[RPBE] interstitial O impurity at a Σ17 asymmetric high-angle grain boundary in bcc Mo (61.9°, (1 5̄ 5)/(7̄ 1̄ 1)), site ranked 38 of 60 by stability with a machine-learned interatomic potential (1 = most stable), 0.71 solute atoms/nm² (remark: not checked against measurements; may depend on the cell's size): segregation energy E_seg, referenced to the lowest-energy site in bulk Mo (negative means segregation is favorable) = -0.70 eV
[transition-state theory on r2SCAN+rVV10] OH-terminated amorphous Al₂O₃ (7.2 OH nm⁻²), reaction Mo(CO)6 → Mo(CO)5* + CO at a full inhibitor layer of CF3COOH (bound by CF3COOH + OH* → C2O2F3* + H2O; 3.6 per nm²), less one molecule per cell,, lateral cell area 1.11 nm², under 10 Pa of gas (remark: not checked against measurements; one patch of a glass that a learned potential made; the slab has a lower form; with estimated vibrations): log10 of the prefactor of the reaction from the adsorbed state in s⁻¹ at 250 °C = 13.1, common logarithm of the forward reaction rate coefficient (per second, from the adsorbed state) at 250 °C = -3.8
[B2GP-PLYP-D3(BJ)//ωB97X-D3(BJ)] the gas-phase dissociation MoO(acac)2 → Mo(acac)2 + O, acac: acetylacetonato (remark: not checked against measurements): 0 K bond dissociation energy = 6.25 eV
[r2SCAN+rVV10] monoclinic HfO₂, space group P21/c, doped with gadolinium (6.25% of cation sites) and containing 1.56% compensating oxygen vacancies, lattice-matched to the polar phase's (111) plane under -2% biaxial strain, own minimum-energy orientation, cation disorder from a single Hf₃₀Gd₂O₆₃ SQS (remark: the monoclinic phase is strongly distorted): theoretical density = 10.084 g/cm3, effective polar vibrational mode frequency = 294 cm^-1
[ωB97X-D3(BJ)] MoHF₄···AlH₂F product complex formed by gas-phase ligand exchange between MoF₅ and AlH₃, spin multiplicity 2: Mo-F bond length (bond that breaks during the reaction) = 3.82 angstrom, Mo–F Mayer BO (bond cleaved in the reaction) = 0.00, Al-H bond length (bond that breaks during the reaction) = 2.69 angstrom, Al–H Mayer BO (bond cleaved in the reaction) = 0.00, r_Mo–H (bond formed during the reaction) = 1.65 angstrom, Mayer bond order of the Mo–H bond formed in the reaction = 0.94
[r2SCAN+rVV10] hexafluorobutadiene adsorbed on bare NiAl(110), non-dissociative adsorption, θ = 1.08 nm⁻² (remark: at best metastable, as a reacted form is lower in r2SCAN+rVV10): q_ads (Bader, net) = -0.10 e, change in work function on adsorption (ΔΦ) = -0.29 eV
[r²SCAN] amorphous In-Ga mixed oxide with a molar In-to-Ga ratio of 3:1, In atom (bonded to 4 O; to 5 O without the defect; 2.32 Å from the defect) at an O vacancy (charge +2; the missing O was bonded to 3 In; nearest metals In at 2.2 Å, In at 2.3 Å, In at 2.3 Å, In at 3.6 Å and In at 3.6 Å) (remark: such values missed their lab check, which had only other elements; a learned potential made the glass; the sign means little, as η is near 1): QCC C_Q for In-115 = 311 MHz, η_Q = 0.98
[r2SCAN + T-matrix and Boltzmann transport] beta-Si₃N₄ (P6₃/m), B-for-Si substitution, q = -1, n_def = 1 × 10²⁰ cm⁻³, no scattering by free carriers (remark: this method missed its lab check on dopants that give free carriers; the defect's scattering is probably a little low; this method makes the pure crystal's conductivity far too high): ⟨τ_ph-def⁻¹⟩ at 2 THz (IFC perturbation only) = 0.041 ns⁻¹, ⟨τ_ph-def⁻¹⟩ at 3 THz (IFC perturbation only) = 0.38 ns⁻¹, ⟨τ_ph-def⁻¹⟩ at 4 THz (IFC perturbation only) = 0.67 ns⁻¹, ⟨τ_ph-def⁻¹⟩ at 6 THz (IFC perturbation only) = 4.3 ns⁻¹, ⟨τ_ph-def⁻¹⟩ at 8 THz (IFC perturbation only) = 19 ns⁻¹, ⟨τ_ph-def⁻¹⟩ at 12 THz (IFC perturbation only) = 43 ns⁻¹
[r2SCAN+rVV10] AlMeCl2 adsorbed on Ir(111), with a quarter layer of O in fcc hollows (2×2), coverage 0.98 per nm², intact (remark: not checked against measurements; counts from the monomer, though the vapour can be largely dimers; at best metastable, as a reacted form is lower in r2SCAN+rVV10): binding energy to the surface (negative if bound) = -2.25 eV
[HSE06] Si(001)–SiO₂ interface model 3, Si atom (bonded to 3 Si at 2.30 to 2.34 Å; 0.0 Å from the defect's centre; 0.9 Å into the Si from the interface) at a Si dangling bond (backed by three Si, a centre of the Pb family) (charge 0; spin moment 1 μB; 0.9 Å into the Si from the interface) in a stack (remark: one small model of the interface): ground-state IAO charge of Si = -0.08 e
[harmonic transition-state theory on RPBE//rev-vdW-DF2] reaction AlH2(acac)* → AlH2* + acac* on Al-terminated RuAl(100), acac: acetylacetonate (remark: an earlier saddle may be higher): log10 of the forward rate constant in s⁻¹ at 200 °C = 3.4, log10 of the forward rate constant in s⁻¹ at 300 °C = 5.6, log10 of the forward rate constant in s⁻¹ at 400 °C = 7.1, log10(k_rev/s⁻¹) at 300 °C, per site at unit coverages = 11.1, log10 of the reactive sticking coefficient at 300 °C = -2.6
[r2SCAN-D4//ωB97X-D3(BJ)] gaseous IrF2Cl⁻, doublet, anion of: chlorodifluoroiridium (remark: a ground state's spin is unsure): ΔE_elec (quartet − doublet) = -0.10 eV